First-principles data

compound  system  functional  remark  result
OH-terminated amorphous HfO$_2$ (6.7 OH nm⁻²)  reaction [C6H6N]* + Hf(OiPr)4 → OiPr* + [C6H6N]Hf(OiPr)3 (Hf(OiPr)4 = tetraisopropoxohafnium) at a full inhibitor layer of aniline (bound by aniline + OH* → C6H6N* + H2O; 4.2 per nm²), less one molecule per cell,, 1.19 nm² of surface per supercell  HSE06-D3(BJ)//r²SCAN+rVV10  not checked against measurements; from a constrained structure, not a true saddle; one patch of a glass that a learned potential made  saddle-point energy relative to the isolated reactants -0.38 eV
Ru(0001), with a quarter layer of O in hcp hollows (2×2)  reaction Hf(OtBu)4 → C16H35HfO4* + H* (by C-H scission, on the surface's metal atoms; Hf(OtBu)4 = tetrakis(tert-butoxo)hafnium), 1.76 nm² cell  r²SCAN+rVV10  this method missed its lab check on barriers  saddle-point energy relative to the isolated reactants -1.73 eV
clean (110) surface of tungsten  reaction [C4H10O3Si]H* + HfCp(NMe2)3 → [C4H10O3Si]Hf(C5H5)(NMe2)2* + HNMe2 (HfCp(NMe2)3 = (cyclopentadienyl)tris(dimethylamido)hafnium) at a full inhibitor layer of butyltrihydroxysilane (bound by Si(nBu)(OH)3 → SiC4H11O3* + ½ H2; 5.4 per nm²), less one molecule per cell,, 1.48 nm² of surface per supercell  r²SCAN+rVV10  not checked against measurements; an unconfirmed saddle; the reference layer relaxed to a lower form  saddle-point energy relative to the isolated reactants 0.97 eV; activation barrier from the adsorbed state 1.72 eV
OH-terminated amorphous SiO$_2$ (4.1 OH nm⁻²)  reaction [C8H17O3P]H* + HfCl4 → [C8H17O3P]HfCl3* + HCl at a full inhibitor layer of octylphosphonic acid (bound by OctPO3H2 + OH* → PC8H18O3* + H2O; 4.1 per nm²), less one molecule per cell,, 1.45 nm² of surface per supercell  optB88-vdW//r²SCAN+rVV10  not checked against measurements; a higher saddle may lie on the way; from a constrained structure, not a true saddle; one patch of a glass that a learned potential made; the products lie above the transition state; the reference layer relaxed to a lower form; the slab has a lower form  saddle-point energy relative to the isolated reactants -0.36 eV
clean (110) surface of molybdenum  reaction Si(OH)(OtBu)3 → Si(OtBu)3* + OH* (Si(OH)(OtBu)3 = tris(tert-butoxy)(hydroxy)silane) at a full inhibitor layer of (dimethylamino)trimethylsilane (bound by SiMe3(NMe2) → SiC5H14N* + ½ H2; 2.0 per nm²), 1.54 nm² of surface per supercell  optB88-vdW//r²SCAN+rVV10  not checked against measurements; from a constrained structure, not a true saddle; the inhibitors move aside, over an unknown barrier  saddle-point energy relative to the isolated reactants 0.74 eV; activation barrier from the adsorbed state 1.73 eV; change in transition-state energy due to the inhibitor (inhibited − uninhibited, most favorable site on each) 2.46 eV
bare Cu(111)  reaction Ru(tmm)(CO)3 → Ru(tmm)(CO)2* + CO* (Ru(tmm)(CO)3 = tricarbonyl(trimethylenemethane)ruthenium) at a full inhibitor layer of butyltrihydroxysilane (bound by Si(nBu)(OH)3 → SiC4H11O3* + ½ H2; 5.4 per nm²), 1.48 nm² cell  optB88-vdW//r²SCAN+rVV10  not checked against measurements; a surface atom is drawn up, over an unknown barrier; from a constrained structure, not a true saddle; its electronic state is in doubt; the reference layer relaxed to a lower form  saddle-point energy relative to the isolated reactants 3.12 eV; activation barrier from the adsorbed state 3.55 eV; change in transition-state energy due to the inhibitor (inhibited − uninhibited, most favorable site on each) 3.17 eV
pristine TiN(100)  reaction Ir(acac)3 → IrC5H7O2* + C5H7O2* + C5H7O2* (in which further bonds part too; Ir(acac)3 = tris(acetylacetonato)iridium), 1.78 nm² of surface per supercell  RPBE//r²SCAN+rVV10  r2SCAN+rVV10 missed its lab check on barriers; a structure isn't fully relaxed  saddle-point energy relative to the isolated reactants 0.72 eV